compound & symmetry & case & functional & energy to exchange two nearby atoms [eV] \\
\hline
WCo7 & P-6m2 & Co and W on each other's sites, charge: 0 & r²SCAN & -1.21 \\
ordered Mg$_{0.5}$Cd$_{0.5}$Te & No. 26 & Cd–Mg antisite pair, charge: 0 & r2SCAN+rVV10 & 0.00 \\
B1 CrN & - & Cr–N antisite pair, charge: 0 & r²SCAN & 14.49 \\
Sm$_{4}$N$_{2}$S$_{3}$ & No. 12 & N–S antisite pair, charge: 0 & r²SCAN & 1.71 \\